At the transition-state theory on ωB97M-V//r²SCAN+rVV10 level, bis(ethylcyclopentadienyl)ruthenium adsorbed on a full inhibitor layer of bis(dimethylamino)dimethylsilane (bound by SiMe2(NMe2)2 + H* → SiC4H12N* + C2H7N; 2.3 per nm²), less one molecule per cell, on monoclinic ZrO2(-111), hydroxylated (4.5 bridging OH per nm²) (slab cell with a surface area of 1.33 nm²) (remark: not checked against measurements; with estimated vibrations) shows an activation energy for molecular desorption from the Arrhenius equation at 250 °C of 1.23 eV, a 150 °C rate constant for desorption as the intact molecule, as log10(k/s⁻¹) of 3.6, a 250 °C rate constant for desorption as the intact molecule, as log10(k/s⁻¹) of 6.4 and a 350 °C rate constant for desorption as the intact molecule, as log10(k/s⁻¹) of 8.3.
According to transition-state theory on r²SCAN+rVV10, RuO4 adsorbed on a full inhibitor layer of acetylacetone (enol) (bound by Hacac → C5H7O2* + ½ H2; 2.5 per nm²), less one molecule per cell, on clean (0001) surface of ruthenium (slab cell with a surface area of 1.57 nm²) (remark: not checked against measurements; with estimated vibrations) has an activation energy for molecular desorption from the Arrhenius equation at 250 °C of 4.52 eV, a log10(ν_des / s⁻¹) for desorption of the intact molecule at 250 °C of 17.7, a 150 °C rate constant for desorption as the intact molecule, as log10(k/s⁻¹) of -36.1, a 250 °C rate constant for desorption as the intact molecule, as log10(k/s⁻¹) of -25.8 and a 350 °C rate constant for desorption as the intact molecule, as log10(k/s⁻¹) of -18.8.
According to transition-state theory on rev-vdW-DF2//r²SCAN+rVV10, MoO2Cl2 adsorbed on a full inhibitor layer of 1,3-dimethylimidazol-2-ylidene (bound by IMe → C5H7N2* + ½ H2; 2.6 per nm²) on clean (110) surface of molybdenum (slab cell with a surface area of 1.54 nm²) (remark: not checked against measurements; the inhibitors move aside, over an unknown barrier; with estimated vibrations) has an activation energy for molecular desorption from the Arrhenius equation at 400 °C of 1.34 eV, a 250 °C rate constant for desorption as the intact molecule, as log10(k/s⁻¹) of 5.2, a 400 °C rate constant for desorption as the intact molecule, as log10(k/s⁻¹) of 8.1 and a 550 °C rate constant for desorption as the intact molecule, as log10(k/s⁻¹) of 9.9.
According to transition-state theory on optB88-vdW//r²SCAN+rVV10, TaCl5 adsorbed on a-SiO2 (4.1 OH/nm²) (slab cell with a surface area of 1.45 nm²) (remark: not checked against measurements; one patch of a glass that a learned potential made; the slab has a lower form) has an activation energy for molecular desorption from the Arrhenius equation at 250 °C of 1.09 eV, a 150 °C rate constant for desorption as the intact molecule, as log10(k/s⁻¹) of 4.7, a 250 °C rate constant for desorption as the intact molecule, as log10(k/s⁻¹) of 7.2, a 350 °C rate constant for desorption as the intact molecule, as log10(k/s⁻¹) of 8.9 and a 450 °C rate constant for desorption as the intact molecule, as log10(k/s⁻¹) of 10.0.
At the transition-state theory on r²SCAN+rVV10 level, tetrakis(dimethylamido)hafnium adsorbed on a full inhibitor layer of pyridine (bound by pyridine → C5H4N* + H*; 3.8 per nm²), less one molecule per cell, on clean TiSi2(001) with the C54 structure (slab cell with a surface area of 1.57 nm²) (remark: not checked against measurements; the slab has a lower form; with estimated vibrations) shows an activation energy for molecular desorption from the Arrhenius equation at 250 °C of 0.84 eV, a log10(ν_des / s⁻¹) for desorption of the intact molecule at 250 °C of 19.1, a 150 °C rate constant for desorption as the intact molecule, as log10(k/s⁻¹) of 9.1, a 250 °C rate constant for desorption as the intact molecule, as log10(k/s⁻¹) of 11.0 and a 350 °C rate constant for desorption as the intact molecule, as log10(k/s⁻¹) of 12.3.
According to transition-state theory on optB88-vdW//r²SCAN+rVV10, bis(ethylcyclopentadienyl)ruthenium adsorbed on a full inhibitor layer of trimethoxy(propyl)silane (bound by Si(nPr)(OMe)3 + H* → SiC5H13O2* + CH4O; 2.5 per nm²) on a-HfO2 (6.7 OH/nm²) (slab cell with a surface area of 1.19 nm²) (remark: not checked against measurements; one patch of a glass that a learned potential made; with estimated vibrations) has an activation energy for molecular desorption from the Arrhenius equation at 250 °C of 0.85 eV, a 150 °C rate constant for desorption as the intact molecule, as log10(k/s⁻¹) of 8.1, a 250 °C rate constant for desorption as the intact molecule, as log10(k/s⁻¹) of 10.1 and a 350 °C rate constant for desorption as the intact molecule, as log10(k/s⁻¹) of 11.4.
At the transition-state theory on r²SCAN+rVV10 level, bis(cyclopentadienyl)cobalt adsorbed on a full inhibitor layer of aniline (bound by aniline → C6H6N* + ½ H2; 2.0 per nm²), less one molecule per cell, on clean (0001) surface of cobalt (slab cell with a surface area of 1.47 nm²) (remark: not checked against measurements; with estimated vibrations) shows an activation energy for molecular desorption from the Arrhenius equation at 250 °C of 0.91 eV, a log10(ν_des / s⁻¹) for desorption of the intact molecule at 250 °C of 16.5, a 150 °C rate constant for desorption as the intact molecule, as log10(k/s⁻¹) of 5.6, a 250 °C rate constant for desorption as the intact molecule, as log10(k/s⁻¹) of 7.7 and a 350 °C rate constant for desorption as the intact molecule, as log10(k/s⁻¹) of 9.1.
According to transition-state theory on HSE06-D3(BJ)//r²SCAN+rVV10, Mo(CO)6 adsorbed on a full inhibitor layer of CF3COOH (bound by CF3COOH + NH2* → C2O2F3* + NH3; 3.4 per nm²) on non-crystalline Si3N4 with 4.3 surface NH2 and 4.3 surface NH per square nanometer (slab cell with a surface area of 1.16 nm²) (remark: not checked against measurements; one patch of a glass that a learned potential made; the slab has a lower form; with estimated vibrations) has an activation energy for molecular desorption from the Arrhenius equation at 250 °C of 0.37 eV, a 150 °C rate constant for desorption as the intact molecule, as log10(k/s⁻¹) of 12.0 and a 250 °C rate constant for desorption as the intact molecule, as log10(k/s⁻¹) of 12.9.
At the transition-state theory on rev-vdW-DF2//r²SCAN+rVV10 level, methoxo(methyl)bis(methylcyclopentadienyl)hafnium adsorbed on a full inhibitor layer of butanal (bound by butanal → C4H7O* + ½ H2; 4.0 per nm²), less one molecule per cell, on clean (110) surface of tungsten (slab cell with a surface area of 1.48 nm²) (remark: not checked against measurements; with estimated vibrations) shows an activation energy for molecular desorption from the Arrhenius equation at 250 °C of 0.83 eV, a 150 °C rate constant for desorption as the intact molecule, as log10(k/s⁻¹) of 8.8, a 250 °C rate constant for desorption as the intact molecule, as log10(k/s⁻¹) of 10.7 and a 350 °C rate constant for desorption as the intact molecule, as log10(k/s⁻¹) of 12.0.
According to transition-state theory on optB88-vdW//r²SCAN+rVV10, H2 adsorbed on Cu2O(100) with 5.6 bridging OH per nm² (a model of copper's native oxide), carrying the product of O-H* + RuO4 → O-RuO3(OH)* (slab cell with a surface area of 1.43 nm²) (remark: not checked against measurements; the precursor's own reaction is doubtful) has an activation energy for molecular desorption from the Arrhenius equation at 250 °C of 0.01 eV, a 150 °C rate constant for desorption as the intact molecule, as log10(k/s⁻¹) of 12.8, a 250 °C rate constant for desorption as the intact molecule, as log10(k/s⁻¹) of 12.9, a 350 °C rate constant for desorption as the intact molecule, as log10(k/s⁻¹) of 12.9 and a 450 °C rate constant for desorption as the intact molecule, as log10(k/s⁻¹) of 12.9.
At the transition-state theory on r²SCAN+rVV10 level, CF3C2H4SH adsorbed on clean TiN(100) surface (slab cell with a surface area of 1.16 nm²) (remark: not checked against measurements) shows an activation energy for molecular desorption from the Arrhenius equation at 250 °C of 0.89 eV, a log10(ν_des / s⁻¹) for desorption of the intact molecule at 250 °C of 17.8, a 150 °C rate constant for desorption as the intact molecule, as log10(k/s⁻¹) of 7.1, a 250 °C rate constant for desorption as the intact molecule, as log10(k/s⁻¹) of 9.2, a 350 °C rate constant for desorption as the intact molecule, as log10(k/s⁻¹) of 10.5 and a 450 °C rate constant for desorption as the intact molecule, as log10(k/s⁻¹) of 11.5.
According to transition-state theory on optB88-vdW//r²SCAN+rVV10, 3-hexyne adsorbed on amorphous Ta2O5 with 4.7 OH per nm² (1.27 nm² cell) (remark: not checked against measurements; one patch of a glass that a learned potential made; the slab has a lower form) has an activation energy for molecular desorption from the Arrhenius equation at 250 °C of 0.99 eV, a 150 °C rate constant for desorption as the intact molecule, as log10(k/s⁻¹) of 5.3, a 250 °C rate constant for desorption as the intact molecule, as log10(k/s⁻¹) of 7.6, a 350 °C rate constant for desorption as the intact molecule, as log10(k/s⁻¹) of 9.1 and a 450 °C rate constant for desorption as the intact molecule, as log10(k/s⁻¹) of 10.2.
According to transition-state theory on optB88-vdW//r²SCAN+rVV10, tetrakis(dimethylamido)hafnium adsorbed on a full inhibitor layer of aniline (bound by aniline + OH* → C6H6N* + H2O; 4.5 per nm²), less one molecule per cell, on a-Al2O3 (7.2 OH/nm²) (slab cell with a surface area of 1.11 nm²) (remark: not checked against measurements; one patch of a glass that a learned potential made; the slab has a lower form; with estimated vibrations) has an activation energy for molecular desorption from the Arrhenius equation at 250 °C of 0.88 eV, a 150 °C rate constant for desorption as the intact molecule, as log10(k/s⁻¹) of 8.5, a 250 °C rate constant for desorption as the intact molecule, as log10(k/s⁻¹) of 10.6 and a 350 °C rate constant for desorption as the intact molecule, as log10(k/s⁻¹) of 11.9.
According to transition-state theory on r²SCAN+rVV10, bis(cyclopentadienyl)ruthenium adsorbed on a-TiO2 (4.1 OH/nm²) (slab cell with a surface area of 1.46 nm²) (remark: not checked against measurements; one patch of a glass that a learned potential made) has an activation energy for molecular desorption from the Arrhenius equation at 250 °C of 0.94 eV, a log10(ν_des / s⁻¹) for desorption of the intact molecule at 250 °C of 16.4, a 150 °C rate constant for desorption as the intact molecule, as log10(k/s⁻¹) of 5.2, a 250 °C rate constant for desorption as the intact molecule, as log10(k/s⁻¹) of 7.4, a 350 °C rate constant for desorption as the intact molecule, as log10(k/s⁻¹) of 8.8 and a 450 °C rate constant for desorption as the intact molecule, as log10(k/s⁻¹) of 9.8.
According to transition-state theory on rev-vdW-DF2//r²SCAN+rVV10, GeCl4 adsorbed on clean (100) surface of Si0.5Ge0.5 with p(2×2) ordering of buckled dimers (slab cell with a surface area of 1.22 nm²) (remark: not checked against measurements; one random arrangement of the alloy) has an activation energy for molecular desorption from the Arrhenius equation at 250 °C of 0.34 eV, a 150 °C rate constant for desorption as the intact molecule, as log10(k/s⁻¹) of 11.7, a 250 °C rate constant for desorption as the intact molecule, as log10(k/s⁻¹) of 12.5 and a 350 °C rate constant for desorption as the intact molecule, as log10(k/s⁻¹) of 13.0.
According to transition-state theory on r²SCAN+rVV10, tetrakis(dimethylamido)hafnium adsorbed on a full inhibitor layer of acetic acid (bound by AcOH → C2H3O2* + ½ H2; 6.7 per nm²), less one molecule per cell, on clean (111) surface of copper (slab cell with a surface area of 1.48 nm²) (remark: not checked against measurements; with estimated vibrations) has an activation energy for molecular desorption from the Arrhenius equation at 250 °C of 0.78 eV, a log10(ν_des / s⁻¹) for desorption of the intact molecule at 250 °C of 19.1, a 150 °C rate constant for desorption as the intact molecule, as log10(k/s⁻¹) of 9.8, a 250 °C rate constant for desorption as the intact molecule, as log10(k/s⁻¹) of 11.6 and a 350 °C rate constant for desorption as the intact molecule, as log10(k/s⁻¹) of 12.8.
According to transition-state theory on optB88-vdW//r²SCAN+rVV10, butanethiol adsorbed on a-InGaZnO4 (6.9 OH/nm²) (slab cell with a surface area of 1.16 nm²) (remark: not checked against measurements; one patch of a glass that a learned potential made; the slab has a lower form) has an activation energy for molecular desorption from the Arrhenius equation at 250 °C of 0.93 eV, a 150 °C rate constant for desorption as the intact molecule, as log10(k/s⁻¹) of 6.9, a 250 °C rate constant for desorption as the intact molecule, as log10(k/s⁻¹) of 9.1, a 350 °C rate constant for desorption as the intact molecule, as log10(k/s⁻¹) of 10.5 and a 450 °C rate constant for desorption as the intact molecule, as log10(k/s⁻¹) of 11.5.
At the transition-state theory on HSE06-D3(BJ)//r²SCAN+rVV10 level, MoO2Cl2 adsorbed on a full inhibitor layer of ethanol (bound by EtOH + OH* → C2H5O* + H2O; 3.4 per nm²) on OH-terminated a-WO3 (4.1 OH/nm²) as a model for tungsten native oxide (slab cell with a surface area of 1.46 nm²) (remark: not checked against measurements; one patch of a glass that a learned potential made; with estimated vibrations) shows an activation energy for molecular desorption from the Arrhenius equation at 400 °C of 0.86 eV, a 250 °C rate constant for desorption as the intact molecule, as log10(k/s⁻¹) of 8.8, a 400 °C rate constant for desorption as the intact molecule, as log10(k/s⁻¹) of 10.7 and a 550 °C rate constant for desorption as the intact molecule, as log10(k/s⁻¹) of 11.9.